Calculations on MoCr3Al2C2 [P3m1, No. 156] (+0.5% biaxial strain in the (10-10) plane) with DFT (r2SCAN) yield a volume of 11.6 Å3/atom.
With mTASK, we obtain for Ba2NiP2 [I4/mmm, No. 139] a magnetic moment per atom of 0.40 μB/atom.
With hybrid DFT (HSE06), we obtain for Cs2ZnSi [Cmcm, No. 63] (-1% biaxial strain in the (001) plane) a computed minimum direct energy gap of 1.000 eV, a hole effective mass mh* harmonically averaged over directions of 0.647 m0, a strain energy Es of 0.592 meV per atom and a mean biaxial stress (tension positive) of -0.249 GPa.
Calculations on Pt3ZrTeSe7 [P3m1, No. 156] (at 0.5 GPa) with r²SCAN+D3(BJ) yield an electronic DOS in a window of about ±0.4 eV centered on the Fermi energy of 0.247 states/eV per atom.
With BEEF-vdW, we obtain for Ir5NiGe4 [Pm, No. 6] an electronic DOS in a window of about ±0.2 eV centered on the Fermi energy of 0.742 states/eV per atom.
Calculations on C8H9NSe [P-1] (at 0.5 GPa) with HSE06+D3(BJ) yield a volume of 9.9 Å3/atom.
Calculations on Fe4Ni3 [I4/mmm] with DFT (r2SCAN) (remark: doubtful: two programs disagree under PBEsol) yield a degree of spin polarisation around EF of -65.79 %.
With DFT (PBEsol), we obtain for VCoSi [P-62m, No. 189] (on the lattice of MnCoSi) a magnetic moment per atom of 0.02 μB/atom.